First-principles data

When the aqueous Ge–O cleavage reaction between F⁻ and Ge(OH)3-OSiH3 (a molecular model of the oxide of SiGe) (microsolvated by 6 extra waters, 1 mol/L etchant, associative route) is calculated with ωB97M-V/C-PCM//B3LYP-D4 (remark: this method missed its lab check), the effective activation Gibbs energy at 25 °C (maximum rise above the lowest preceding minimum, reactants included) is 56.0 kJ mol⁻¹ and the base-10 logarithm of the per-bond Eyring rate in s⁻¹ at 25 °C and an etchant concentration of 1 mol L⁻¹ is 3.0.
When the reaction Ni(iPr-dad)2* → Ni(iPr-dad)* + iPr-dad* on Ni/Si-terminated NiSi(111) precovered with 3.9 Cl per nm² (1.54 nm² cell, iPr-dad: 1,4-diisopropyl-1,4-diazabutadiene) is calculated with rev-vdW-DF2 (remark: this method missed its lab check on clean surfaces' barriers; the search may have missed a lower arrangement of the layer), the apparent activation barrier, referenced to the gas-phase reactant is 0.42 eV.
We ran transition-state theory on rev-vdW-DF2//r2SCAN+rVV10 on the reaction PH2C(CH3)3(g) → PHC(CH3)3* + H* (dissociative adsorption; PHC(CH3)3 goes to the Ga atom and H to the As atom) at two bonded surface atoms (bare Ga and bare As) on (2×2) reconstruction of clean GaAs(111)A (slab model with a 1.66 nm² lateral cell) (remark: r2SCAN+rVV10 missed its lab check on barriers) and found that its log10[k(400 °C)/s⁻¹], starting from the adsorbed state is 3.5, its log10[k(550 °C)/s⁻¹], starting from the adsorbed state is 5.3 and its log10[k(700 °C)/s⁻¹], starting from the adsorbed state is 6.5.
We ran r2SCAN+rVV10 on a surface N atom (bonded to 2 H and Si, and to Ti of the adsorbate; donating an H bond to Cl, donating an H bond to N; level with the adsorbate-free surface's top heavy atom) beside the adsorbed product of the step Hf-N-H* + TiCl4 → Hf-N-TiCl3* + HCl (earlier: HfCl4 binds at N-H and loses Cl as HCl, then NH3 replaces the grafted group's Cl with NH2, releasing HCl (three times)) on β-Si3N4(0001) surface with 6.0 NH2 and 6.0 NH groups per nm² (surface coverage 0.67 nm⁻²) (remark: the product may have lower forms) and found that its d_N-H is 1.02 Å, its d_N-Si is 1.75 Å, its length of the N-Ti bond to the adsorbed species is 2.45 Å, its H-to-acceptor separation in the H bond donated to chlorine is 2.26 Å and its H-to-acceptor separation in the H bond donated to nitrogen is 2.05 Å.
When a surface Ti atom (bonded to 5 N and H, and to Si of the adsorbate; 0.1 Å below the adsorbate-free surface's top heavy atom) beside the adsorbed product of the step SiH3(NiPr2) → SiH3* + NiPr2* on bare (100) face of TiN (surface coverage 0.86 nm⁻²) is calculated with r2SCAN ΔSCF on r2SCAN+rVV10 geometries (remark: its lab check passed, but had no case like this; its calibration, in a metal, may not carry over; the product may have lower forms), the E_B(Ti 2p3/2) (E_F = 0, calibrated to one experimental line) is 454.85 eV.
We ran DFT-r2SCAN on a Ga atom (with a share of the trapped electrons; neighbours O at 1.91, 1.93 and 1.94 Å; nearest metal Zn at 2.54 Å; 1.44 Å from the defect) at an O vacancy with one H 2.1 Å away (charge -1; as H on metal; the missing O was bonded to 1 Ga and 2 Zn; the metals nearest to the vacant site are Ga at 1.4 Å, Zn at 1.7 Å, Zn at 1.7 Å, Zn at 2.9 Å and Ga at 3.2 Å) in amorphous Ga-Zn oxide (Ga:Zn = 1:5) (remark: not checked against measurements; a learned potential made the glass; metals trap two of the electrons, and in HSE06 such forms are almost never as stable as charge +1; without the cell's charged background, about 0.2 eV higher per unit of positive charge; with the core hole its sign may differ) and found that its initial-state contribution to the Ga 1s binding energy shift from the average over Ga atoms in the defect-free film is 0.16 eV and its Ga 1s binding energy shift in the initial-state approximation, relative to the same atom without the defect is 0.27 eV.
When a surface In atom (bonded to 5 O, and to O of the adsorbate; 1.2 Å below the adsorbate-free surface's top heavy atom) beside the adsorbed product of the step O-Sn(OMe)3* + H2O → O-Sn(OH)(OMe)2* + MeOH (earlier: Sn(OMe)4 monomer binds at O-H and loses OMe as MeOH) on amorphous InGaZnO4 with 6.9 OH groups/nm² (surface coverage 0.86 nm⁻²) is calculated with r2SCAN on r2SCAN+rVV10 geometries (remark: one small patch, and a learned potential made the glass; the surface is metastable, as it has a lower form; the product may have lower forms), the ground-state Bader charge of In is 1.97 e and the Bader charge of In with the core hole (hole charge included) is 2.42 e.
When an F atom (bonded to C, and to Hf of the surface) of intact adsorbed CF2 on hydroxylated monoclinic HfO2 (-111) facet with 2.3 terminal OH and 2.3 μ-OH groups per nm² (surface coverage 0.76 nm⁻²) is calculated with PBEsol ΔSCF on r2SCAN+rVV10 geometries (remark: its lab check passed, but had no case like this; at best metastable, as a reacted form is lower; a bond of the surface opens), the F 1s binding energy (referenced to the vacuum level of the adsorbate-free surface, calibrated to one measured line) is 690.93 eV.